formula, case, theory, remark, "adatom adsorption energy vs. free atom, sign chosen so that positive means bound [eV]"
individual iridium atom adsorbed on Si(111) whose outermost atoms are each terminated by one hydrogen atom, including any reaction with the surface, r²SCAN+rVV10, "this method missed its lab check; it reacts with the surface, and a lower structure may well be missing", 5.18